First-principles data

| Formula | Space group | System | Theory | Remark | Im(ñ) at 589 nm |
|---|---|---|---|---|---|
| Hf2TaWSi2 | No. 31 | superlattice with 2/2 periodicity | r2SCAN | doubtful: two programs disagree under PBEsol | 3.076 |
| CrC | No. 194 | - | r2SCAN | doubtful: two programs disagree under PBEsol | 3.156 |